| formula | space group | system | theory | remark | calculated VBM–CBM gap [eV] | measured |
|---|---|---|---|---|---|---|
| NiAs-type BaO(10-10) surface | - | 6.5 Å slab | hybrid DFT (HSE06) | - | 1.9 | bulk BaO (Fm-3m): band gap 4.2 eV (single crystal) |
| Hf6CN5(100) surface | C2/m | 20.3 Å slab | DFT-PBEsol | - | 0.0 | - |
| Mg3Ni2In2 | R-3m | (10-11) surface, 11.5 Å film | BEEF-vdW | - | 0.0 | - |
| In4P3As | P3m1 | - | HISS | - | 1.4 | - |
| RuAl8 | - | (100) film, about 13 Å thick ({110} on the underlying cubic axes) | HISS | - | 0.0 | - |
| IrRh2Co4(100) surface | C2/m | 12.7 Å slab | HSE12s | - | 0.0 | - |
| PdF4 | Cmce | ultrathin sheet, 2-layer | HSE06+D3(BJ) | doubtful | 0.9 | - |
| Ta4MoCr(110) surface | P4/mmm | 8.9 Å slab | HSE03 | - | 0.0 | - |
| Nb4ZnSi(101) surface | P4/mcc | 7.8 Å slab | hybrid DFT (HSE06) | - | 0.0 | - |
| Sc2NiAs | - | slab cut parallel to the (010) plane, slab thickness of about 9 Å, surface indexed in the ordered cell | hybrid DFT (HSE06) | - | 0.0 | - |
| Ba2InTe4 | P21/m | (001) surface, 9.3 Å film | DFT (r2SCAN) | - | 0.0 | - |
| Co5Pd3(11-20) surface | R3m | 5.2 Å slab | DFT-PBEsol | - | 0.0 | - |